When La4Mg3Zn [P4/mmm] is calculated with r2SCAN, the shortest La–Zn bond length is 3.25 angstrom and the shortest La–Mg bond length is 3.42 angstrom. When Zn$_{2}$Ga$_{5}$ intermetallic [R-3m, #166] is calculated with r2SCAN, the N_3d(E$_{F}$) of Zn in states/(eV·Zn atom) is 0.010, the N_4s(E$_{F}$) of Ga in states/(eV·Ga atom) is 0.080 and the N_4p(E$_{F}$) of Ga in states/(eV·Ga atom) is 0.33. When Ca$_{2}$PdN (calcium palladium nitride) [Cmcm, #63] is calculated with r2SCAN, the mean interband ε″ (800–2500 nm) is 7.4. When RbTlHg2Br6 [C2/c] is calculated with r²SCAN+rVV10, the average Bader volume per Rb atom is 27.9 Å^3, the average Bader volume per Tl atom is 34.4 Å^3, the average Bader volume per Hg atom is 25.7 Å^3 and the average Bader volume per Br atom is 38.8 Å^3. When K$_{4}$SnO$_{3}$ (potassium tin oxide) [Pbca, #61] is calculated with HSE06, the computed minimum direct band gap is 3.03 eV, the computed E$_{g}$^SOC is 3.03 eV and the computed E$_{g}$^dir (with SOC) is 3.03 eV. When C1 Cl18 Li1 W6 [P1, #1] is calculated with r²SCAN+U, the elastic constant C$_{44}$ is 6.9 GPa, the elastic constant C$_{55}$ is 7.0 GPa, the elastic constant C$_{66}$ is 8.1 GPa, the elastic constant C$_{14}$ is -0.1 GPa, the elastic constant C$_{15}$ is -0.3 GPa and the elastic constant C$_{16}$ is -0.3 GPa. We ran r²SCAN+U on ZnV$_{3}$O$_{8}$ (zinc vanadium oxide) [Cm, #8] and found that its electron m* (∥ b) is 2.4 m_0, its m$_{e}$* (8° from [100]) is 5.3 m_0 and its electron effective mass at 8° from c* is 29 m_0. We ran r2SCAN on Pd$_{3}$In$_{2}$S$_{2}$ (palladium indium sulfide) [R-3m, #166] and found that its imaginary part of the interband dielectric function at 3 eV is 7.7 and its imaginary part of the interband dielectric function at 5 eV is 5.7. When Cl6 Mo2 Na1 O2 [C2/m, #12] is calculated with r²SCAN+U+rVV10, the electron occupation of the 4d subshell per molybdenum atom is 3.9, the molybdenum 4d band centre (filled states only, Fermi level at zero) is -4.21 eV, the electron occupation of the 2p subshell per oxygen atom is 4.7, the oxygen 2p band centre (filled states only, Fermi level at zero) is -4.63 eV, the electron occupation of the 3p subshell per chlorine atom is 5.4 and the chlorine 3p band centre (filled states only, Fermi level at zero) is -2.87 eV. When NbV$_{3}$C$_{2}$ (niobium vanadium carbide) [Imma, #74] is calculated with r2SCAN, the imaginary part of the interband dielectric function at 0.5 eV is 64, the imaginary part of the interband dielectric function at 0.75 eV is 39, the imaginary part of the interband dielectric function at 1 eV is 35, the imaginary part of the interband dielectric function at 1.25 eV is 31, the imaginary part of the interband dielectric function at 1.5 eV is 27 and the imaginary part of the interband dielectric function at 2 eV is 22. When Na$_{4}$Pm$_{3}$YS$_{8}$ (sodium promethium yttrium sulfide) [R-3m, #166] is calculated with r2SCAN, the m*$_{DOS}$ (electrons) is 0.84 m_0, the electron effective density of states (Nc) at 300 K is 1.9e+19 cm⁻³, the E$_{CB2}$ − E$_{CB1}$ is 0.03 eV, the effective mass (holes) is 1.4 m_0, the hole DOS mass m$_{dh}$ is 3.7 m_0 and the effective density of states in the valence band at 300 K is 1.8e+20 cm⁻³. We ran r2SCAN on BaLa$_{2}$MnN$_{4}$ (barium lanthanum manganese nitride) [Cmcm, #63] and found that its ρ × λ (worst axis) is 768 ×10⁻¹⁶ Ω m². We ran r2SCAN on Ti$_{2}$CuGa intermetallic [P4/mmm, #123] and found that its imaginary part of the interband dielectric function at 3 eV is 14 and its imaginary part of the interband dielectric function at 5 eV is 11. We ran r²SCAN+rVV10 on TiTeO3F2 [P21/m] and found that its average volume per atom is 13.7 Å^3/atom. We ran r²SCAN+rVV10 on Ac1 Br1 O2 Pb1 [I4mm, #107] and found that its G is 24.5 GPa, its Young's modulus E is 60.6 GPa, its Poisson coefficient is 0.24, its ρ$_{calc}$ is 8.05 g/cm^3, its B is 30.8 GPa and its universal anisotropy is 1.7. When VCoNiIr intermetallic [Pmmm, #47] is calculated with r2SCAN, the site-resolved magnetic moment (V) is -0.87 Bohr magnetons, the site-resolved magnetic moment (Co) is 1.49 Bohr magnetons, the site-resolved magnetic moment (Ni) is 0.22 Bohr magnetons and the site-resolved magnetic moment (Ir) is 0.24 Bohr magnetons. When Rb$_{2}$SrPa$_{2}$O$_{7}$ (rubidium strontium protactinium oxide) [I4/mmm, #139] is calculated with r2SCAN, the m*$_{DOS}$ (electrons) is 14 m_0, the electron effective density of states (Nc) at 300 K is 1.4e+21 cm⁻³, the E$_{CB2}$ − E$_{CB1}$ is 0.00 eV, the effective mass (holes) is 5.1 m_0, the hole DOS mass m$_{dh}$ is 5.9 m_0 and the effective density of states in the valence band at 300 K is 3.6e+20 cm⁻³. When YSc$_{4}$Mg$_{5}$ intermetallic [P4/mmm, #123] is calculated with r2SCAN, the magnetic moment per atom is 0.03 μB per atom. When Sr$_{2}$MnAlTe$_{5}$ (strontium manganese aluminum telluride) [Cmc2$_{1}$, #36] is calculated with r²SCAN+rVV10, the average volume per atom is 31.9 Å^3/atom. When Mg$_{2}$ZnWN$_{4}$ (magnesium zinc tungsten nitride) [I-42m, #121] is calculated with HSE06, the computed minimum direct band gap is 3.72 eV, the computed E$_{g}$^SOC is 3.21 eV and the computed E$_{g}$^dir (with SOC) is 3.62 eV. We ran r²SCAN+rVV10 on Cs1 S1 Se2 Ti1 [P-1, #2] and found that its average volume per atom is 30.2 Å^3/atom. We ran r2SCAN on HfMnZn$_{4}$ intermetallic [F-43m, #216] and found that its optical absorption per unit volume of a small spherical particle in water between 400 and 700 nm is 16 μm²/μm³ and its optical absorption per unit volume of a small spherical particle in water between 700 and 1350 nm is 4.5 μm²/μm³. We ran r2SCAN on CuAlTeS [Cc] and found that its electron occupation of the 3d subshell per copper atom is 9.8, its occupied Cu 3d band center relative to the valence band maximum is -1.87 eV, its electron occupation of the 3p subshell per aluminum atom is 1.7, its electron occupation of the 5s subshell per tellurium atom is 1.7, its occupied Te 5s band center relative to the valence band maximum is -11.66 eV and its electron occupation of the 5p subshell per tellurium atom is 4.6. When BaMoFeP$_{2}$ (barium molybdenum iron phosphide) [I-4m2, #119] is calculated with r2SCAN, the K$_{0}$ is 84 GPa.